hexagonal ErNi₂Al₃ in No. 191 (species: O2) was studied in r2SCAN, where its exothermicity of the O₂ uptake reaction equals 11.91 eV per molecule and its relative mass taken up as O₂ in the first step equals 6.6 %.